Computed values

Within harmonic transition-state theory on RPBE//rev-vdW-DF2, loss of one H atom from adsorbed CH3NH to the surface, forming CH2NH* and H*, on Si-terminated TaSi2(10-12) (remark: the surface itself rearranges) is found to have a base-10 logarithm of the per-site reverse rate constant in s⁻¹ at 300 °C and unit coverages of 4.1.
*SiHI2 → *SiHI + *I over Cu(111) was studied in harmonic transition-state theory on r2SCAN+rVV10//rev-vdW-DF2 (remark: the same calculation in rev-vdW-DF2 missed its lab check on barriers; no saddle, as the path falls straight to the products; a reactant or product has no intact minimum), where its base-10 logarithm of the per-site reverse rate constant in s⁻¹ at 300 °C and unit coverages equals 10.8.
the reaction NiCp(NO)* + O* → Ni(cyclo[CCHCHCHCH])(NO)* + OH* on Ni(111) was studied in harmonic transition-state theory on RPBE//rev-vdW-DF2 (remark: a ligand is bound by another atom than usual), where its base-10 logarithm of the per-site reverse rate constant in s⁻¹ at 300 °C and unit coverages equals 4.5.
the reaction Al(CH3)2Cl* + CuCl* → Al(CH3)2Cl2* + Cu* on Al-terminated θ-CuAl2(001) was studied in harmonic transition-state theory on optB88-vdW//rev-vdW-DF2 (remark: the same calculation in rev-vdW-DF2 missed its lab check on barriers; the surface itself rearranges; further bonds break past the saddle), where its base-10 logarithm of the per-site reverse rate constant in s⁻¹ at 300 °C and unit coverages equals 6.9.
the dissociation of adsorbed MoF6 into adsorbed MoF5 and F on B-precovered Mo(110) (23.2 B atoms per nm²) (1.12 nm² cell) was studied in harmonic transition-state theory on RPBE//rev-vdW-DF2 (remark: a ligand has nearly left the adsorbed molecule; only an estimate, as no saddle converged; may be too fast, as any rise to the separated fragments isn't counted), where its base-10 logarithm of the per-site reverse rate constant in s⁻¹ at 300 °C and unit coverages equals 5.0.
the reaction CH* → C* + H* on Si/Ti-terminated C54-TiSi2(131) (axes a < b < c) was studied in harmonic transition-state theory on r2SCAN+rVV10//rev-vdW-DF2 (remark: the same calculation in rev-vdW-DF2 missed its lab check on barriers; the surface itself rearranges), where its base-10 logarithm of the per-site reverse rate constant in s⁻¹ at 300 °C and unit coverages equals 5.3.
Within harmonic transition-state theory on r2SCAN+rVV10//rev-vdW-DF2, the adsorbed-state conversion of Ti(NH)F3 into Ti(HF)NF2 on (100)-oriented TiN with nitrogen/titanium surface termination (remark: the same calculation in rev-vdW-DF2 missed its lab check on barriers; a bond is so stretched that an adsorbate may be little more than its pieces) is found to have a log₁₀ of the backward rate constant kb (s⁻¹) at 300 °C of 11.7.
the reaction Br2* → 2 Br* on Mo/Si-terminated tetragonal MoSi2(110) was studied in harmonic transition-state theory on r2SCAN+rVV10//rev-vdW-DF2 (remark: the same calculation in rev-vdW-DF2 missed its lab check on barriers; no saddle, as the path falls straight to the products; a reactant or product has no intact minimum), where its base-10 logarithm of the per-site reverse rate constant in s⁻¹ at 300 °C and unit coverages equals 4.6.